Simulation summary

We ran PBE0-D3(BJ)//ωB97X-D3(BJ) on neutral loss of SH on electron ionization of gaseous Ta(SH)5 (products: Ta(SH)4⁺ + SH + 2 e⁻) (remark: not checked against measurements) and found that its thermodynamic threshold (T = 0 K) is 9.38 eV.

We ran r2SCAN on Pd5InP (P4/mmm, #123) and found that its lattice constant a is 3.948 Å and its length of lattice vector c is 6.963 Å. Measurements on it find a = 3.928, c = 6.917 Å (tetragonal).

When the gas-phase reaction Cu2I2 → 2 CuI is calculated with ωB97M(2)//PBE0-D3(BJ) (remark: not checked against measurements), the ΔH_diss at 298 K is 247.5 kJ mol⁻¹.

We ran LDA on Sr-doped antipolar orthorhombic Pbca ZrO2 with 3.12% Sr on the cation sites and 1.56% charge-compensating O vacancies on the O sites (epitaxial constraint: polar phase (111), biaxial strain 0%, orientation of lowest energy for this phase, 1 SQS, Zr31SrO63) (remark: not checked against measurements) and found that its pseudocubic lattice parameter, shortest axis is 5.006 Å, its middle pseudocubic lattice parameter is 5.058 Å and its longest pseudocubic lattice parameter is 5.224 Å.

We ran HSE06-D3//r2SCAN+rVV10 on Cl2 adsorbed on the α-cristobalite SiO2 (101) surface with 2.4 OSiMe3 nm⁻² and 2.4 OH nm⁻² (molecularly adsorbed at 0.61 per nm²) (remark: not checked against measurements; distant slab atoms move, so it may depend on the cell's size; one of several forms of this termination; at best metastable, as a reacted form is lower in r2SCAN+rVV10) and found that its energy of adsorption, negative when adsorption is favorable is -0.37 eV.

We ran LAK ΔSCF on r2SCAN geometries on a Ga atom (neighbours O at 1.89, 1.90, 1.90 and 2.00 Å; H at 1.69 Å; nearest metal Ga at 2.87 Å; 1.69 Å from the defect) at an O vacancy holding one H (charge -1; as H on metal; the missing O was bonded to 1 In and 2 Ga; nearest metals Ga at 2.0 Å, In at 2.1 Å, Ga at 2.2 Å, Ga at 2.6 Å and Ga at 3.4 Å) in amorphous indium gallium zinc oxide with an atomic ratio of In:Ga:Zn = 2:3:1 (remark: not checked against measurements; a learned potential made the glass; it may ionize in a larger cell; metals trap two of the electrons, and in HSE06 such forms are almost never as stable as charge +1; without the cell's charged background, about 0.2 eV higher per unit of positive charge) and found that its gallium 2p core-level binding energy minus its mean value in the film without defects is -0.20 eV.

When the reaction GeH4(g) → GeH3* + H* (dissociative adsorption; GeH3 goes to the P atom and H to the Ge atom) at the two atoms of one dimer (bare Ge and bare P) on bare germanium (001) wafer surface, 2×1 reconstructed (2.56 nm² supercell) is calculated with HSE06-D3(BJ)//r2SCAN+rVV10 (remark: r2SCAN+rVV10 missed its lab check on barriers), the activation barrier from the adsorbed state is 0.50 eV and the activation energy of the reverse reaction is 1.59 eV.

We ran r2SCAN on r2SCAN+rVV10 geometries on a surface O atom (bonded to 3 Ti; accepting an H bond from N; 0.1 Å below the adsorbate-free surface's top heavy atom) beside reacted BuNH2 (turned into C4H12N (with H from the slab, with no bond to the surface)) on fully oxygen-covered TiN(111), with the O adatoms extending the N sublattice and a third of them carrying H (adsorption density 1.08 nm⁻²) (remark: an idealized termination; other products may be lower) and found that its initial-state Bader charge of O (no core hole) is -1.28 e.